1. hydroxylated α-cristobalite SiO$_2$(101) with 4.9 single silanols per nm², etch step (*O)2(*S)SiF + HF(g) + H2O(g) → (*O)(*S)SiF2 + *OH + H2O(g) (HF breaking the Si-O back bond, with H2O as the proton's relay; S in place of one of the site's O neighbours), 1.63 nm² slab cell: r2SCAN+rVV10 ZPVE correction to the activation barrier from the adsorbed state 0.02 eV, change in zero-point energy from the separated reactants to the transition state 0.20 eV, zero-point-energy correction to the reactant co-adsorption energy before reaction 0.18 eV, reaction ZPE change, ΔZPE_rxn (separated products minus separated reactants) 0.09 eV
2. InF3(01-12), ligand transfer F* + SiHCl(CH3)2 → Cl* + SiHF(CH3)2, which hands Cl to a top In atom (originally bonded to 6 F), 1.17 nm² cell: r2SCAN+rVV10 ZPVE correction to the activation barrier from the adsorbed state -0.02 eV, change in zero-point energy from the separated reactants to the transition state 0.02 eV, zero-point correction to the adsorption energy before reaction 0.04 eV, reaction ZPE change, ΔZPE_rxn (separated products minus separated reactants) 0.00 eV
3. (100)-oriented Si$_{0.5}$Ge$_{0.5}$ with a 2×1 surface whose dimer atoms each carry one H, etch step (*Ge)2(*GeH)SiH + HF(g) → (*Ge)(*GeH)SiHF + *GeH (HF breaking the Si-Ge back bond), Si site with initial bond lengths Si-H 1.49 Å and Si-Ge 2.38, 2.39, 2.45 Å, breaking the 2.39 Å bond, 1.22 nm² cell: r2SCAN+rVV10 (remark: one random arrangement of the alloy) change in zero-point energy from the adsorbed reactant to the transition state -0.08 eV, vibrational zero-point correction to the saddle-point energy relative to the infinitely separated reactants -0.04 eV, ZPE correction to the reactant adsorption energy 0.04 eV, ΔZPE of reaction, from isolated reactants to product 0.02 eV
4. otherwise H-terminated Si(001)-(2×1) with rebonded SB steps, reaction SiH3CH3(g) → SiH2CH3* + H* (dissociative adsorption) at the two atoms of the upper terrace's last dimer (bare Si and bare Si), in-plane supercell area 4.73 nm²: r2SCAN+rVV10 difference in zero-point energy between the transition state and the adsorbed state -0.01 eV, ZPE contribution to the saddle-point energy relative to the separated reactants 0.01 eV, zero-point energy correction to the adsorption energy before reaction 0.02 eV, ΔZPE of reaction (separated reactants → product) 0.04 eV
5. otherwise clean Ge(001)-2×1, with one Sb atom as the first atom's partner in its dimer, reaction H* + H* → H2(g) (recombinative desorption) at neighbouring atoms of two dimers in one row (Ge-H and Ge-H), 2.56 nm² cell: r2SCAN+rVV10 ΔZPE‡ -0.10 eV, difference in zero-point energy between the separated products and the reactant state (products minus reactant) -0.13 eV
6. bare W(110), reaction C5H5* + H* → CpH (ligand's removal by adsorbed hydrogen; following CpH → C5H5* + H*), 1.13 nm² cell: r2SCAN+rVV10 ΔZPE‡ -0.05 eV, difference in zero-point energy between the separated products and the reactant state (products minus reactant) 0.14 eV
7. bare Si(001)-(2×1) surface, biaxial strain +3.0%, reaction Sb (second layer) + Si (top layer) → Sb (top layer) + Si (second layer) (direct exchange between the top two layers; the two bonded atoms swap places directly, with no adatom or vacancy to help), in-plane supercell area 2.51 nm²: r2SCAN+rVV10 (remark: a bare dimer is flat rather than buckled in some state; its electronic state is in doubt; on this stretched face a flat dimer may be lower) ΔZPE‡ -0.01 eV, difference in zero-point energy between products and reactants (products minus reactants) 0.02 eV
8. Ru(0001) with 1.0 F per nm² on its terrace, etch step *RuO2F + *F → RuO2F2(g) (the Ru is an adatom, and takes F from the terrace), 1.01 nm² cell: r2SCAN+rVV10 zero-point energy correction to the barrier height 0.00 eV, ZPE correction to the reaction energy toward the non-interacting products 0.00 eV